* non-crystalline SiO<sub>2</sub> with 4.1 F atoms per square nanometre, ligand transfer F* + HI → I* + HF, which hands I to a top Si atom (originally bonded to 3 O and 1 F), 1.45 nm^2 surface supercell: transition-state theory on ωB97M-V//r2SCAN+rVV10 (remark: r2SCAN+rVV10 missed its lab check on barriers; one patch of a glass that a learned potential made; the surface is metastable, as it has a lower form) log10 of the rate of crossing the barrier in s⁻¹ (from the gas at 1 Torr, per free site, 150 °C) -19.4, log10 of the rate of crossing the barrier in s⁻¹ (from the gas at 1 Torr, per free site, 250 °C) -15.2, log10 of the rate of crossing the barrier in s⁻¹ (from the gas at 1 Torr, per free site, 350 °C) -12.4, log10 of the rate constant of crossing the barrier in s⁻¹ (from the adsorbed state, 150 °C) -13.3, log10 of the rate constant of crossing the barrier in s⁻¹ (from the adsorbed state, 250 °C) -8.5, log10 of the rate constant of crossing the barrier in s⁻¹ (from the adsorbed state, 350 °C) -5.3